Computed values

Si substituting for Ga in Co2Ga2Ge (space group P-3m1) (1 in 12) was studied in r2SCAN+rVV10+SOC (remark: doubtful: it includes the strain energy of another functional's geometry), where its substitution energy E_sub equals -0.23 eV. Within PBEsol, a (100) slab of SrMg₂Rh₂ (space group P4/mbm) (film 3.9 angstroms in thickness) is found to have an electronic DOS in a window of about ±0.2 eV centered on the Fermi energy of 0.374 states/eV per atom. Ca₆Ag₁₆N (space group Im3̄m) was studied in vdW-DF-cx, where its electronic DOS in a window of about ±0.4 eV centered on the Fermi energy equals 0.373 states/eV per atom. Within mTASK, a (010) slab of RbHg₂InTe₄ (space group I222) (film 8.8 angstroms in thickness) is found to have a calculated band-gap energy of 2.91 eV. A Te-on-S substitution in YTlSSe (space group P6₃mc) (1 out of 8) was studied in r²SCAN, where its calculated max. energy gap near E_F equals 1.655 eV and its calculated HOMO-LUMO gap equals 1.655 eV. A (110) surface slab of ordered SrMg₀.₅Zn₀.₅ (thickness ≈ 14 Å, indices referred to the ordered cell) was studied in PBEsol, where its lattice parameter along the a axis equals 5.480 Å, its b-axis length equals 8.377 Å, its ⟨d_NN⟩ equals 3.306 Å and its distance between the outermost atomic planes equals 11.10 Å. The (010) surface of LiAg3Ru2O6 (space group C2/m) (4.4 Å film) was studied in HSE12, where its maximum spin magnetic moment on a single atom equals 0.442 μ_B. Within MACE-MPA-0 (machine-learned potential), ordered BaYSb₀.₅As₀.₅ (space group Cmcm) is found to have a heat of formation of -0.87 eV/atom. The (001) surface of V10Mo (space group C2/m) (11.2 Å film) was studied in HSE06 (remark: doubtful: it includes the strain energy of another functional's geometry), where its surface energy σ equals 3.05 J m⁻². A (100) slab of Mn₂Pt₅Zn (space group Pbam) (film 8.1 angstroms in thickness) was studied in r²SCAN, where its surface energy σ equals 2.12 J m⁻². Within r²SCAN, CaMg₃Nb₂N₆ (space group P1) is found to have an avg. distance from Mg to its 5 NNs of 2.208 Å. ordered Ba₁.₅Sr₁.₅SnTe₄ (space group Pm) was studied in HSE06, where its energy relative to the composition-weighted average of Ba₃SnTe₄ and Sr₃SnTe₄ in their Pmm2 forms equals 15.00 meV atom⁻¹. Within HSE06, the neutral Se vacancy in CaLaAsSe (space group R3m) (vs. pure elements, 28 atoms/cell) (remark: doubtful: it includes the strain energy of another functional's geometry) is found to have a formation energy of 4.85 eV. Within PET-OMAD-S (machine-learned potential), Cd₄LaLi (space group Pmma) is found to have a cell volume per atom of 22.3 Å^3/atom. Within PBEsol, neutral S on the C site (next to 6 Zr) in HfZrCS (space group P3̄m1) (32 atoms per supercell) is found to have an electronic DOS in a window of about ±0.4 eV centered on the Fermi energy of 0.270 states/eV per atom. Within r²SCAN, the neutral H vacancy in Rb₃PoH (space group R3̄m) (35 atoms per supercell) is found to have a cell spin magnetic moment of 1 μ_B and a maximum spin magnetic moment on a single atom of 0.021 μ_B.